First-principles data

HSE06 predicts that CsCuTe3 [C2/c] has a theoretical energy band gap of 0.9 eV.

r2SCAN predicts that rock-salt YSe [Fm-3m] has a formation enthalpy of -2.0 eV/atom.

r2SCAN gives a MgHgSeS(11-20) slab [P3m1] an ionization potential of 5.7 eV.

r²SCAN+rVV10 predicts that an ordered Ga0.875Al0.125As(110) slab [F-43m] has an E_surf of 0.9 J/m^2.

Boltzmann equation in r²SCAN gives ScSnH [Pnma] (temperature: 300) a r2SCAN average phonon linewidth-to-frequency ratio at 300 K of 3.4 % and a coherence fraction κC/(κP + κC) at 300 K from r2SCAN BTE calculations of 6.40 %.

r²SCAN+rVV10 predicts that AgZnGaPo3 [Cm] has a theoretical energy band gap of 0.0 eV.

r2SCAN gives Ti3SiO [Cmcm] a r2SCAN resistivity of a square wire of width 8 nm at 300 K, including any spin-orbit correction of 35.8 μΩ cm, an electron transport relaxation time τtr at 300 K (Drude model, r2SCAN, incl. any SOC correction) of 17.3 fs, an electrical resistivity due to phonon scattering at 77 K in the Ziman approximation, using r2SCAN with any correction for spin-orbit interaction of 2.30 μΩ cm, a plasma energy ħω_p (r2SCAN) of 3.07 eV, a relative increase in electron-phonon resistivity with temperature at 300 K in r²SCAN (spin-orbit correction included, if any) of 0.425 % per K and a r2SCAN electrical resistivity anisotropy ratio (max/min, including any SOC correction) of 2.64.

Boltzmann equation in r²SCAN, with Ga's mass set to 27 gives GaSiO3 [P-31m] (temperature: 300, mass of: Ga, mass: 27.0) an average lattice thermal conductivity at 300 K (BTE, r2SCAN) with the atomic mass of one element changed of 37.32 W/(m·K), a r2SCAN Boltzmann-transport lattice thermal conductivity κl along the best-conducting direction at 300 K after mass substitution on one element of 40.14 W/(m·K), a lowest directional κL at 300 K (r2SCAN, phonon BTE, mass of one element altered) of 31.68 W/(m·K), a lattice thermal conductivity anisotropy κ_max/κ_min at 300 K with one element's mass changed (BTE, r2SCAN) of 1.27, a κ_lat (avg., isotopically pure, 300 K, r2SCAN-BTE, mass of one element modified) of 37.61 W/(m·K) and a mean fractional linewidth ⟨Γ/ω⟩ at T = 300 K from the phonon BTE (r2SCAN, one element assigned a different mass) of 0.88 %.